Hf$_3$As$_2$ in No. 62, relaxed using the r2SCAN functional, b the shortest axis and a the longest by HSE06 → ρλ along the a axis at constant λ 37.0 ×10⁻¹⁶ Ω m², ρ₀λ product along b (constant mean free path approximation) 34.7 ×10⁻¹⁶ Ω m², ρλ along the c axis at constant λ 30.0 ×10⁻¹⁶ Ω m², ρλ product (constant mean free path, from the direction-averaged conductivity) 33.6 ×10⁻¹⁶ Ω m²